Q: What does RPBE give for fluorine replacing sulfur adjacent to a hydrogen interstitial in 2H-MoS₂ (2H phase, experimental lattice parameters, 0 charge state, Cs symmetry)?
A: The length of the defect's H-Mo bond is 1.652 angstrom and the length of the defect's F-H bond is 1.716 angstrom.